Simulation summary

With PBEsol+DMFT at 1200 K, paramagnetic, we obtain for lithium chromate(V) (Li3CrO4) (Pmn21) (double counting: following, kelvin: 1200) a DMFT gap in the paramagnetic phase of 0.0 eV, a DMFT mass enhancement of 1.7, an electronic specific heat coefficient γ per formula unit from dynamical mean-field theory of 66.9 mJ/(mol K²), a largest long-time local moment (z component, paramagnetic DMFT) of 1.0 μB and a largest DMFT instantaneous on-site magnetic moment (z component) of 1.79 μB.
With PBEsol+DMFT at 600 K, paramagnetic, we obtain for pyrochlore Lu2V2O7 (Fd-3m) (double counting: following, kelvin: 600) a DMFT gap in the paramagnetic phase of 0.7 eV, a largest long-time local moment (z component, paramagnetic DMFT) of 1.0 μB and a largest DMFT instantaneous on-site magnetic moment (z component) of 1.52 μB.
With PBEsol+DMFT at 600 K with a fixed double counting, paramagnetic, we obtain for Na2Ti2Bi2O (I4/mmm) a DMFT gap in the paramagnetic phase of 0.0 eV, a DMFT mass enhancement of 1.5, an electronic specific heat coefficient γ per formula unit from dynamical mean-field theory of 16.1 mJ/(mol K²), a largest DMFT instantaneous on-site magnetic moment (z component) of 1.58 μB and a largest long-time local moment (z component, paramagnetic DMFT) of 0.4 μB.
Calculations on Ti3Cr3SbAs2 (P-62m) (double counting: fixed, kelvin: 600) with PBEsol+DMFT at 600 K with a fixed double counting, paramagnetic yield a DMFT gap in the paramagnetic phase of 0.0 eV, a DMFT mass enhancement of 3.6, an electronic specific heat coefficient γ per formula unit from dynamical mean-field theory of 72.9 mJ/(mol K²), a local magnetic moment at long times in dynamical mean-field theory of 2.0 μB and an equal-time local moment from DMFT of 2.78 μB.